First-principles data

TaNb3P4 (Pm), neutral missing tantalum atom, 32 atoms per supercell by r2SCAN meta-GGA -> average DOS within approximately ±0.4 eV of the Fermi level 0.544 states/eV per atom
Sn6Ge5Si (P1), neutral H interstitial, 24-atom cell by DFT (PBE) (remark: doubtful) -> average DOS within approximately ±0.4 eV of the Fermi level 0.160 states/eV per atom
Heusler LaCu2In, platinum dopant on a copper site, 1/16 substitution by DFT (PBEsol) -> average DOS within approximately ±0.4 eV of the Fermi level 0.463 states/eV per atom
Nb3B2 (P4/mbm), chromium dopant on a niobium site (6-fold site), 1/18 substitution by DFT (PBE) -> average DOS within approximately ±0.4 eV of the Fermi level 0.331 states/eV per atom